Calculated properties

compound & symmetry & system & theory & remark & result & measured \\
\hline
cubic C & Fd-3m, No. 227 & Mn on a lattice site, q = +1, 2 unpaired spins & HSE06 (partly with r²SCAN force constants) + T-matrix & not checked against measurements; leaves out scattering by the defect's spin or reorientation; from a small supercell, whose images affect the defect strongly & ν_res for phonon scattering 6.6 THz & - \\
self-trapped holes (a peroxide at charge +2) in amorphous In-Ga oxide (In:Ga = 2:1) & - & on atoms within a few Å of an O site at the top of the valence band, originally bonded to Ga at 1.81 Å, In at 2.08 Å, In at 2.14 Å & HISS & a learned potential made the glass; not checked against measurements, and a related check on crystals missed; a single hole may be bound too weakly; one site in one model & trap depth Ec − Et (+/2+) 0.91 eV; trap depth Ec − Et (0/+) 2.33 eV; trap level Et − Ev (+/2+) 2.39 eV; trap level Et − Ev (0/+) 0.98 eV & - \\
CdI2-type cobalt dioxide & - & - & optB88-vdW//rev-vdW-DF2 & not checked against measurements; has imaginary modes; open d shells are described poorly without a U & ΔfG at T = 200 °C, harmonic, referenced to Co(s) + O2(g) at p(O2) = 1 bar -0.760 eV atom⁻¹; ΔfG at T = 300 °C, harmonic, referenced to Co(s) + O2(g) at p(O2) = 1 bar -0.697 eV atom⁻¹; ΔfG at T = 400 °C, harmonic, referenced to Co(s) + O2(g) at p(O2) = 1 bar -0.636 eV atom⁻¹ & - \\
initially bare Ru(0001), after adsorbing 4.0 Cl per nm² & - & reaction HCl(g) → Cl(surface) + 1/2 H2(g), 0.76 nm² cell & rev-vdW-DF2//r²SCAN+rVV10 & r2SCAN+rVV10 missed its lab check & average ΔE of reaction over the coverage range from zero to the present coverage -1.69 eV & - \\
amorphous In-Ga-Zn oxide (In:Ga:Zn = 5:1:6) & - & In atom (bonded to 5 O; 2.96 Å from the defect) at interstitial H (charge -1; as H on metal; nearest metals Zn at 1.7 Å, In at 2.0 Å, In at 2.8 Å, In at 3.0 Å and Zn at 3.1 Å) & LAK on r²SCAN geometries & such values missed their lab check, which had only other elements; a learned potential made the glass; usually not the lowest form at this charge & ¹¹⁵In quadrupolar coupling constant C_Q -161 MHz & - \\
the reaction AlH3(N(CH3)3)* → AlH2(N(CH3)3)* + H* on Al/Ir-terminated IrAl(110) & - & - & RPBE//rev-vdW-DF2 & it probably has a faster way to split & activation energy (Ea) relative to the adsorbed reactant state 0.15 eV; transition-state level on the energy profile, with the gas-phase reactant as zero -2.60 eV & - \\
gaseous IrFCl & - & name: chlorofluoroiridium & binary-encounter-Bethe (BEB) theory on Hartree-Fock orbitals with an ωB97M-V threshold & not checked against measurements; Hartree-Fock's electronic state may differ from DFT's & total electron-impact ionization cross section at 100 eV 8.34 Å²; total electron-impact ionization cross section at 200 eV 7.01 Å²; total electron-impact ionization cross section at 500 eV 4.32 Å²; total electron-impact ionization cross section at 1000 eV 2.68 Å² & - \\
H2O on an initially clean, non-crystalline Al2O3 surface & - & coverage 0.90 per nm², reacted: split into OH (on Al) and H (on O), 1 O-H bond opened & r²SCAN+rVV10 & not checked against measurements; one small patch, and a learned potential made the glass; other products may be lower & reactive adsorption energy from the gas (negative if exothermic) -2.18 eV & - \\
hydrogen-covered Si(001)-(2×1) surface, apart from the reaction site, with one arsenic atom in the nearest equivalent top-layer site that has no bond to the reaction site & - & reaction SiH2Cl2(g) → SiH2Cl* + Cl* (dissociative adsorption) at the two atoms of one dimer (bare Si and bare Si), no H on As, 2.36 nm² cell & r²SCAN+rVV10 & - & ΔE_ZPE of the intrinsic activation barrier (adsorbed state → TS) -0.01 eV; zero-point energy correction to the transition-state energy relative to the separated reactants 0.00 eV; ZPE(adsorbed state before reaction) − ZPE(separated reactants) 0.01 eV; ZPE correction to the reaction energy, separated reactants → product 0.02 eV & - \\
third transition state in the aqueous cleavage of the Si-Si bond of Si(SiH3)(PH2)(OH)-SiH3 (a cluster model of silicon with phosphorus) by OH⁻ & - & 3 further explicit waters, etchant at 1 mol/L, associative path; at this point: H transfer & B3LYP-D4/C-PCM & - & r(Si–Si_leaving) 4.067 angstrom; imaginary frequency (absolute value) 1035 cm-1 & - \\
tetragonal indium & I4/mmm, #139 & body-centred tetragonal structure & PBEsol & in r2SCAN the structure is unstable, or nearly so, even before it's strained & unit cell dimension a 3.222 angstrom; length of lattice vector c 4.916 angstrom & a = 4.598, c = 4.947 Å (face-centred tetragonal, 293 K) \\
hexagonal silicon carbide & P63mc, #186 & (2,3) stacking fault on (0001), 6H polytype, Zhdanov numbers counted towards the Si face & LDA on r²SCAN geometries & - & potential energy offset for electrons across the fault, cation-face side minus anion-face side 0.044 eV & - \\